Simulation summary

HISS predicts that the neutral Cu vacancy (V(Cu)) (site 4 of 11) in Cu11Sb3 (#6) (28-atom supercell) has a N(E) within ~0.4 eV of E_F of 0.196 states/eV per atom.
optB88-vdW gives Rb2WClI5 (#107) a N(E) within ~0.4 eV of E_F of 0.811 states/eV per atom.
HSE12s predicts that the neutral Sn vacancy (V(Sn)) (site 4 of 4) in Sn4GeSi9 (#8) (42-atom supercell) (remark: doubtful: a label or description may not fit the structure that was computed) has a N(E) within ~0.4 eV of E_F of 0.121 states/eV per atom.
PBEsol predicts that a Ga atom occupying a Si lattice site (Ga(Si)) (5-fold site) in Sr2Pt4NiSi3 (#115) (substituted fraction x = 1/12) has a N(E) within ~0.4 eV of E_F of 0.679 states/eV per atom.
PBEsol predicts that Co7NiCu4 (#156) has a N(E) within ~0.4 eV of E_F of 0.852 states/eV per atom, a spin polarization near E_F of -40.21 %, a polycrystalline shear modulus in the Voigt-Reuss-Hill approximation of 87.27 GPa, a Young's modulus (Voigt–Reuss–Hill average) of 230.0 GPa, a C11 of 354.2 GPa and a C12 of 178.1 GPa.
r2SCAN gives Pb substituting for Ga (next to 4 Ga and 8 Ni) in Ni5Ga3 (Cmmm) (1 in 12) a N(E) within ~0.4 eV of E_F of 0.483 states/eV per atom.
r2SCAN+SOC gives the neutral Ba vacancy (V(Ba)) (9-fold site) in Ba3Sc2O7 (#139) (60-atom supercell) (remark: doubtful: a missing or small moment may come from starting with too little spin, or none) a N(E) within ~0.4 eV of E_F of 1.010 states/eV per atom.
HISS gives the neutral Ba vacancy (V(Ba)) (next to 10 Ba and 2 Ca) in Ba7Ca (#225) (32-atom supercell) a N(E) within ~0.4 eV of E_F of 1.404 states/eV per atom.
r2SCAN predicts that a neutral Zn vacancy (5-fold site) in Ba2MgZn3Al4 (P-4m2) (30-atom cell) has a N(E) within ~0.4 eV of E_F of 0.481 states/eV per atom.
SOGGA predicts that Ni6ZnAl8 (#148) (remark: doubtful) has a N(E) within ~0.4 eV of E_F of 0.344 states/eV per atom.
M11-L gives rock-salt TiN (Fm-3m) a N(E) within ~0.4 eV of E_F of 0.466 states/eV per atom.
HSE06 predicts that a neutral Si-on-Mg antisite (Si(Mg)) in MgRh2Si (#225) (32-atom supercell) has a N(E) within ~0.4 eV of E_F of 0.382 states/eV per atom.
HSE06 predicts that a sheet of WMo2O8 has a N(E) within ~0.4 eV of E_F of 0.200 states/eV per atom.
PBEsol gives a neutral Nb vacancy (8-fold site) in Nb3Ru4Cu (I4/mmm) (32-atom cell) a N(E) within ~0.4 eV of E_F of 0.583 states/eV per atom.
HSE12s predicts that PtAu2Zn (#99) has a N(E) within ~0.4 eV of E_F of 0.242 states/eV per atom.
SOGGA gives SrLaCa2Au4Ga4 (C2/m) a N(E) within ~0.4 eV of E_F of 0.596 states/eV per atom.